Calculated properties

amorphous indium gallium oxide with an atomic In:Ga ratio of 1:1, Ga atom (bonded to 6 O; 3.34 Å from the defect) at interstitial H (charge +1; as a hydroxyl; nearest metals Ga at 2.5 Å, In at 2.6 Å, In at 2.9 Å, Ga at 3.1 Å and Ga at 3.2 Å) / LAK on r2SCAN geometries (remark: such values missed their lab check; a learned potential made the glass) / C_Q (e²qQ/h) of ⁷¹Ga: -25.8 MHz
amorphous gallium zinc oxide with an atomic Ga:Zn ratio of 1:1, Ga atom (bonded to 4 O at 1.84 to 1.88 Å), quenched sample no. 5, free of defects / r2SCAN with semicore states (remark: such values missed their lab check; a learned potential made the glass) / C_Q (e²qQ/h) of ⁷¹Ga: 19.3 MHz
InGaZnO$_{4}$ quenched into the amorphous state at 3 K ps⁻¹, Ga atom (bonded to 4 O; 3.87 Å from the defect) at an O vacancy (charge +2; the missing O was bonded to 1 In, 1 Ga and 1 Zn; nearest metals In at 2.1 Å, Ga at 2.4 Å, Zn at 2.7 Å, Ga at 3.6 Å and Ga at 3.7 Å) / r²SCAN (remark: such values missed their lab check; a learned potential made the glass; includes a lasting rearrangement of the glass; the sign means little, as η is near 1) / C_Q (e²qQ/h) of ⁷¹Ga: -13.6 MHz / EFG asymmetry parameter η: 0.92
amorphous indium gallium zinc oxide with an atomic ratio of In:Ga:Zn = 5:1:6, Ga atom (bonded to 4 O; 3.55 Å from the defect) at interstitial H (charge +1; as a hydroxyl; nearest metals In at 2.4 Å, Zn at 2.5 Å, In at 2.6 Å, In at 2.7 Å and In at 3.0 Å) / LAK on r2SCAN geometries (remark: such values missed their lab check; a learned potential made the glass; the sign means little, as η is near 1) / C_Q (e²qQ/h) of ⁷¹Ga: 15.5 MHz